Relaxed structures from a DFT study of the aqueous cleavage of the Si-O bond of Si(OPO(OH)2)(OSiH3)2-OSiH3 (a cluster model of SiO2) by HF2⁻; 3 further explicit waters

They can include metastable forms and fragments. Learned potentials proposed many of the starting structures.

An intermediate (2 F, 18 H, 10 O, 1 P and 4 Si atoms, charge -1, singlet), relaxed in B3LYP-D4 in a continuum of water:
35
pbc="F F F"
O -2.505 -1.879 -1.708
P -1.281 -1.946 -0.867
O 0.019 -1.981 -1.782
O -1.316 -3.284 -0.037
O -1.081 -0.78 0.115
Si 0.151 0.309 0.805
O -0.118 -0.347 2.317
Si 0.301 0.194 3.833
O 1.34 -0.342 -0.171
Si 2.964 0.005 -0.299
O -0.724 1.618 0.259
Si -0.616 3.241 0.6
F 1.423 0.839 -3.267
F 1.326 1.397 1.504
O 0.03 -3.135 2.176
O -0.801 1.544 -2.562
O -2.723 -0.01 -3.627
H 0.731 -1.436 -1.355
H -0.018 -2.159 2.285
H 1.76 0.085 4.061
H -0.148 1.588 4.041
H -0.402 -0.7 4.783
H 3.197 1.412 -0.686
H 3.655 -0.295 0.976
H 3.479 -0.897 -1.354
H -1.789 3.869 -0.052
H 0.621 3.829 0.036
H -0.678 3.482 2.059
H -2.667 -0.748 -2.966
H -0.747 -3.288 0.804
H 0.975 -3.333 2.076
H 0.504 1.109 -2.958
H -0.91 1.455 -1.593
H -1.512 0.982 -2.976
H -2.439 -0.398 -4.469
